First-principles data

Task: estimate the optB88-vdW//rev-vdW-DF2 result for cleavage of hydrogen from surface-bound CH4, with CH3 and H both staying adsorbed, on tetragonal WSi2(112) terminated by silicon (remark: the same calculation in rev-vdW-DF2 missed its lab check).
Answer: reaction barrier measured from the adsorbed reactant 1.53 eV and apparent activation energy relative to the gas-phase reactant 1.35 eV

Task: estimate the rev-vdW-DF2 result for CH3CC adsorbed on the Co/Si-terminated CoSi(100) surface.
Answer: shortest C–Si bond length between adsorbate and surface 1.83 Å, shortest C–Co bond length between adsorbate and surface 1.97 Å, r_max(C–C), adsorbate-internal bonds 1.47 Å and intra-adsorbate C–H bond length 1.10 Å

Task: estimate the rev-vdW-DF2 result for adsorbed SiH2I2 on Si-terminated C54-TiSi2(111) (remark: a pose with a barely broken bond is lower; some starts fell apart, so it may be short-lived).
Answer: vibrational zero-point energy change accompanying adsorption 0.01 eV, q_Bader(ads) 0.00 e, work function change upon adsorption at one adsorbate per 1.36 nm² -0.33 eV and harmonic ν_max of the adsorbate 2185 cm⁻¹

Task: estimate the LAK on r²SCAN geometries result for an O atom (bonded to 4 In; 3.08 Å from the defect) at an O vacancy holding two H (charge +2; as one H on metal and a hydroxyl; the missing O was bonded to 3 In and 1 Zn; nearest metals Zn at 1.8 Å, In at 2.1 Å, In at 2.4 Å, In at 2.4 Å and Ga at 3.8 Å) in amorphous In-Ga-Zn oxide (In:Ga:Zn = 2:1:1) (remark: such values missed their lab check; a learned potential made the glass).
Answer: ¹⁷O quadrupole coupling constant (C_Q) -2.63 MHz

Q: What does HSE06-D3(BJ)//r²SCAN+rVV10 give for the etch step (*Si)3Si(OH) + HCl(g) → (*Si)3SiCl + H2O(g) (HCl replacing OH) on Si(111), with one OH on each top Si atom (1.15 nm² cell) (remark: not checked against measurements)?
A: The E_rxn (non-interacting products minus non-interacting reactants) is -0.28 eV, the energy change on forming the adsorbed products from the separated reactants is -0.44 eV and the desorption energy of the gas-phase product is 0.16 eV.

Q: What does transition-state theory on optB88-vdW//r²SCAN+rVV10 (no better than guessing on published processes) give for the initial uptake of HfCl4 after the inhibitor pyridine (100 Pa; a layer with a one-molecule gap in each cell wherever it stays) on bare Cu(111) versus β-Si3N4(0001) with 6.0 OH and 6.0 NH per nm² (precursor at 10 Pa) (remark: r2SCAN+rVV10 missed its lab check on sticking probabilities; first steps on ideal surfaces, not a film's selectivity; the limits are for a further step that takes 1 s or no time; the slab has a lower form; this approach missed its lab check on selectivity; uptake on Cu(111) is rough; uptake on hydroxylated Si3N4 may be too low)?
A: The lower limit of log10 of the uptake rate on Cu(111) over that on hydroxylated Si3N4 at 150 °C is -8.1, the lower limit of log10 of the uptake rate on Cu(111) over that on hydroxylated Si3N4 at 250 °C is -9.6, the lower limit of log10 of the uptake rate on Cu(111) over that on hydroxylated Si3N4 at 350 °C is -4.6, the upper limit of log10(uptake rate on Cu(111) / uptake rate on hydroxylated Si3N4) at 150 °C is 6.5, the upper limit of log10(uptake rate on Cu(111) / uptake rate on hydroxylated Si3N4) at 250 °C is 6.2 and the upper limit of log10(uptake rate on Cu(111) / uptake rate on hydroxylated Si3N4) at 350 °C is 6.0.

Q: What does PBEsol ΔSCF on r²SCAN+rVV10 geometries give for a C atom (in C4H10AlO; bonded to 3 H and C; one of 2 alike) of the adsorbed product of the step N-H* + AlMe2(OiPr) → N-AlMe(OiPr)* + CH4 on AlN(10-10), with one NH2 on each top Al and one H on each top N (coverage 1.08 per nm²) (remark: its lab check passed, but had no case like this; the product may have lower forms)?
A: The carbon 1s ionisation energy referred to the adsorbate-free surface's vacuum level after calibration against a single measured line is 289.21 eV.

Q: What does HISS + transition-state theory with r²SCAN prefactors give for missing oxygen atom in amorphous In-Ga-Zn oxide with In, Ga and Zn in the atomic ratio 1:1:4 (sample-averaged value) (remark: a learned potential made the glass; not checked against measurements)?
A: The lg(D / cm² s⁻¹) at 100 °C, Fermi level at EC, with trapping at charge 0 is -28.7, the lg(D / cm² s⁻¹) at 200 °C, Fermi level at EC, with trapping at charge 0 is -22.7, the lg(D / cm² s⁻¹) at 300 °C, Fermi level at EC, with trapping at charge 0 is -18.8 and the lg(D / cm² s⁻¹) at 400 °C, Fermi level at EC, with trapping at charge 0 is -16.1.

Task: estimate the HSE06 on r²SCAN geometries result for an O atom (bonded to 2 Ga; 1.45 Å from the defect) at interstitial H (charge +1; as a hydroxyl; nearest metals Ga at 2.2 Å, Ga at 2.3 Å, Ga at 2.6 Å, Ga at 2.8 Å and Ga at 3.4 Å) in a-GaZnO (Ga:Zn = 2:1) (remark: such values missed their lab check; a learned potential made the glass).
Answer: ¹⁷O quadrupole coupling constant (C_Q) -5.32 MHz

Q: What does r²SCAN-D4//PBE0-D3(BJ) give for the gas-phase reaction MgBr2 → MgBr + Br (remark: not checked against measurements)?
A: The enthalpy of bond dissociation at 298 K is 395.3 kJ mol⁻¹.

Q: What does LAK on r²SCAN geometries give for a Ga atom (neighbours O at 1.82, 1.83 and 1.85 Å; H at 1.67 Å; nearest metal Zn at 2.97 Å; 1.67 Å from the defect) at an O vacancy holding one H (charge -1; as H on metal; the missing O was bonded to 1 Ga and 2 Zn; nearest metals Ga at 1.8 Å, Zn at 2.0 Å, Zn at 2.6 Å, Zn at 3.2 Å and Zn at 3.7 Å) in amorphous In-Ga-Zn-O (In:Ga:Zn = 1:1:2) (remark: such values missed their lab check; a learned potential made the glass; it may ionize in a larger cell; metals trap two of the electrons, and in HSE06 such forms are almost never as stable as charge +1; includes a lasting rearrangement of the glass; the sign means little, as η is near 1)?
A: The ⁷¹Ga NMR quadrupolar coupling parameter C_Q is -11.5 MHz and the quadrupole asymmetry parameter η is 0.89.

Task: estimate the rev-vdW-DF2 result for the reaction Rh(acac)(cod)* + O* → Rh(CH3C(O)CHC(CH2)O)(cod)* + OH* on Rh(111) (acac: acetylacetonate, cod: 1,5-cyclooctadiene) (remark: this method missed its lab check).
Answer: Ea relative to separately adsorbed reactants 1.04 eV

Task: estimate the r²SCAN+rVV10 result for zincblende AlN doped with O on 12.5% of anion sites and compensated by vacancies on 4.17% of cation sites (variable-cell relaxation to zero stress, Al46N42O6 supercell).
Answer: Bader charge of Al (average) 2.50 e, Bader charge of N (average) -2.49 e and Bader charge of O (average) -1.74 e

Task: estimate the r²SCAN-D4//ωB97X-D3(BJ) result for the gas-phase dissociation Si2H5(NiPr2) → SiH3SiH2N(CH(CH3)2)CHCH3 + CH3 (parent molecule: (diisopropylamino)disilane) (remark: not checked against measurements).
Answer: 0 K bond dissociation energy 3.01 eV

Task: estimate the BEEF-vdW + harmonic transition-state theory on rescaled rev-vdW-DF2 geometries and vibrations result for inward hopping of O atoms at the Al-terminated (001) facet of θ-CuAl2 (most weakly bound O adatom at a coverage of 5.5 atoms/nm² (4 per cell), the rest remaining adsorbed, from its most stable surface site to its most stable subsurface site within 2.15 Å of the surface) (remark: not checked against measurements).
Answer: lg(k/s⁻¹) at 200 °C -6.1, lg(k/s⁻¹) at 300 °C -2.8 and lg(k/s⁻¹) at 400 °C -0.4

Task: estimate the RPBE//rev-vdW-DF2 result for the reaction Al(N(CH3)2)2* + TiI4* → Al(N(CH3)2)2I* + TiI3* on Al-terminated Al3Ti(110) (remark: the saddle is only one stage's, and another may be higher; DFT didn't follow the whole path).
Answer: Ea relative to separately adsorbed reactants 0.46 eV

Task: estimate the r²SCAN on r²SCAN+rVV10 geometries result for a C atom (in a molecule with no bond to the surface; bonded to 2 H and 2 C; one of 2 alike) of intact adsorbed 3-hexyne on α-cristobalite SiO2(101) with 4.9 single silanols per nm² (coverage 0.61 per nm²).
Answer: initial-state Bader charge of C (no core hole) 0.21 e, Q_Bader of C (final state, incl. core-hole charge) -1.08 e and change in adsorbate Bader electron population from the ground state to the core-hole state (overestimates electron transfer) 0.05

Task: estimate the harmonic transition-state theory on optB88-vdW//rev-vdW-DF2 result for the reaction Al(CH3)2Cl* + RhCl(CO)2* → Al(CH3)2Cl2* + Rh(CO)2* on the Al/Rh-terminated RhAl(110) surface (remark: the same calculation in rev-vdW-DF2 missed its lab check on barriers; close to its periodic image, so may depend on the cell's size; only an estimate, as no saddle converged; further bonds break past the saddle).
Answer: log10 of the forward reaction rate per site in s⁻¹ at unit coverages and 200 °C 5.9, log10 of the forward reaction rate per site in s⁻¹ at unit coverages and 300 °C 7.0, log10 of the forward reaction rate per site in s⁻¹ at unit coverages and 400 °C 7.8 and log10 of the reverse rate constant in s⁻¹ at 300 °C, per site at unit coverages 1.7

Task: estimate the rev-vdW-DF2//r²SCAN+rVV10 result for an inhibitor layer of pinacolborane (bound by HBpin + H* → BC6H12O2* + H2) on a-Si3N4 with an areal density of 4.3 per nm² for NH2 and 4.3 per nm² for NH (A = 1.16 nm² per cell) (remark: r2SCAN+rVV10 missed its lab check on layers' densities and losses; one patch of a glass that a learned potential made; the slab has a lower form).
Answer: incremental reaction energy per molecule from 0 to 0.9 molecules per nm² -1.21 eV, incremental reaction energy per molecule from 0.9 to 1.7 molecules per nm² -1.16 eV and incremental reaction energy per molecule from 1.7 to 2.6 molecules per nm² -0.51 eV

Task: estimate the RPBE ΔSCF on r²SCAN+rVV10 geometries result for a surface Ru atom (bonded to 6 Al and 4 Ru, and to 2 C of the adsorbate; 0.2 Å above the adsorbate-free surface's top heavy atom; one of 2 alike) beside intact adsorbed hexafluorobutadiene on pristine RuAl(110) (1.00 nm⁻² coverage) (remark: its lab check passed, but had no case like this; its calibration, in a metal, may not carry over; at best metastable, as a reacted form is lower).
Answer: Ru 3d5/2 BE (vs. EF, one-point calibration to experiment) 279.13 eV

Task: estimate the DFT-r2SCAN result for ruthenium interstitial in amorphous MgSiO3 (total cell charge 0, mean over cells of the lowest-energy site) (remark: a learned potential made the glass).
Answer: q_Bader(Ru) 0.10 e and M_tot 2 μB

Q: What does PBEsol at r²SCAN's lattice give for Si on Ga's site next to Si on Ga's site in InGaZnO4 (P2/m) (Ga and Zn ordered in rows, charge +2, Ci but nearly C2h symmetry, local vibrational mode: the 2nd highest of 8) (remark: its lab check passed, but had no case like this)?
A: The mode frequency (harmonic) is 890 cm⁻¹.

Task: estimate the ωB97M-V//ωB97X-D3(BJ) result for electron-impact ion-pair formation from gas-phase Al(GeH3)Cl2 producing AlCl2⁻ and GeH3⁺ (remark: not checked against measurements).
Answer: thermochemical threshold at 0 K 8.44 eV

Q: What does HSE06 (partly with r²SCAN force constants) + T-matrix and Boltzmann transport give for carbon on the aluminum site in sapphire (Al2O3) (defect charge +1, C in a relaxed off-site position, scattering by free carriers excluded, 1e20 defects per cm³) (remark: the same calculation in r2SCAN missed its lab check on dopants that give free carriers; the defect's scattering is probably a little low)?
A: The κL (⊥ c, 300 K) is 28.5 W/mK and the c-axis lattice thermal conductivity κL at room temperature is 29.5 W/mK.

Task: estimate the DFT (LDA) result for Pca2₁ Hf0.5Zr0.5O2 ((111)-oriented film at +1% epitaxial strain, biaxial, one Hf16Zr16O64 special quasirandom structure, uniform switching through the t-phase) (remark: the same calculation in r2SCAN+rVV10 missed its lab check; real films switch at far lower fields).
Answer: Ec (intrinsic, max. path slope, forward) 14.0 MV/cm and intrinsic coercive field from the maximum slope of the switching path, backward 13.8 MV/cm

Q: What does scalar-relativistic LDA give for the P–Pt pair (neutral atoms, isolated) (lowest electronic state found, relative to the separated-atom limit) (remark: not checked against measurements; lacks spin-orbit coupling, which matters here)?
A: The interaction energy at a separation of 1.6 Å is -0.217 eV, the interaction energy at a separation of 1.8 Å is -4.644 eV and the interaction energy at a separation of 2 Å is -5.643 eV.

Q: What does PBEsol + dilute-defect thermodynamics give for a silicon interstitial in Rh2Si (Pnma) (two Si atoms sharing one Si site (split interstitial), lowest in energy of those found) (remark: not checked against measurements)?
A: The effective formation energy at 300 °C in the stoichiometric crystal is 4.18 eV, the E_f^eff (300 °C, 0.2 at.% excess Rh) is 5.21 eV and the E_f^eff (300 °C, 0.2 at.% excess Si) is 2.44 eV.

Task: estimate the r²SCAN+rVV10//rev-vdW-DF2 result for the dissociation of adsorbed CH2NC(CH3)NC into adsorbed CHNC(CH3)NC and H on Ru(10-15) (remark: not checked against measurements).
Answer: reaction energy with each species adsorbed separately -0.29 eV

Task: estimate the HISS result for an O vacancy near the interface of HfO2/SiO2 on Si(001) (2.6 Å into the amorphous SiO2 from interface 3, the second interface of SiO2 with HfO2, at a site bonded to 1 Hf + 1 Si) (remark: one site in one model; a metastable level in HSE06; the same calculation in HSE06 missed its lab check).
Answer: ε(+2/+1) − E_VBM, Si 0.50 eV and ε(+1/0) − E_VBM, Si 0.58 eV

Q: What does ωB97M-V//ωB97X-D3(BJ) give for gaseous TaHCl3⁻ (anion of: trichlorohydridotantalum)?
A: The lowest-energy spin multiplicity is 3.

Q: What does harmonic transition-state theory on RPBE//rev-vdW-DF2 give for the reaction of adsorbed Ta(NH2)I4 with adsorbed H to form adsorbed Ta(NH2)I3 and HI on the N-terminated (10-11) surface of ε-TaN (remark: close to its periodic image, so may depend on the cell's size; the barrier may be far too high, as the path may not begin at the reactant's lowest pose; no saddle, and the path may rise further)?
A: The log10 of the forward reaction rate per site in s⁻¹ at unit coverages and 200 °C is -21.2, the log10 of the forward reaction rate per site in s⁻¹ at unit coverages and 300 °C is -15.2, the log10 of the forward reaction rate per site in s⁻¹ at unit coverages and 400 °C is -11.0 and the log10 of the reverse rate constant in s⁻¹ at 300 °C, per site at unit coverages is -4.8.

Task: estimate the DFT (LDA) result for wurtzite Al0.75Sc0.25N doped with 8.33% Ga on the cation sites ((0001) thin film under -2% biaxial strain, one quasirandom Al32Sc12Ga4N48 supercell, monodomain state) (remark: not checked against measurements).
Answer: piezoelectric stress constant e33 1.69 C/m2, piezoelectric stress constant e31 -0.79 C/m2, piezoelectric stress constant e15 -0.45 C/m2 and thin-film piezoelectric stress constant e31,f (clamped) -1.59 C/m2